DFT results

At the r2SCAN level, Au2Pd2SnSb (gold palladium tin antimonide) (space group I4mm) shows a lowest optical phonon at the zone centre (negative if imaginary) of 50.45 cm⁻¹.

At the HSE06 level, RhPSe (space group P2_13) (at 10 gigapascals) shows a lowest optical phonon at the zone centre (negative if imaginary) of 154.7 cm⁻¹.